{"formula": "PtCuGa4", "sg": "P4/mmm", "case": "(101) surface, 10.1 Å film", "xc": "r2SCAN meta-GGA", "theoretical band gap [eV]": 0.00}
{"formula": "In3AlN3P(010) surface", "sg": "Cm", "case": "film 7.1 angstroms in thickness", "xc": "LAK", "theoretical band gap [eV]": 0.53}
{"formula": "HfZrPtSe6", "sg": "Cm", "case": "2D slab, 1 monolayer", "xc": "optB86b-vdW", "theoretical band gap [eV]": 0.65}
{"formula": "Ta5Mo2", "sg": "C2/m", "xc": "HSE06 hybrid DFT", "theoretical band gap [eV]": 0.00}
{"formula": "UVC2", "sg": "Pnma", "xc": "r2SCAN meta-GGA", "theoretical band gap [eV]": 0.00}
{"formula": "Fe3NiN", "sg": "Pm-3m", "xc": "TM", "theoretical band gap [eV]": 0.00}
{"formula": "Zr3FeCu(100) surface", "sg": "C2/m", "case": "film 15.7 angstroms in thickness", "xc": "HSE03", "theoretical band gap [eV]": 0.00}
{"formula": "AgSb3", "sg": "R-3m", "xc": "r2SCAN+D3(BJ)", "theoretical band gap [eV]": 0.00}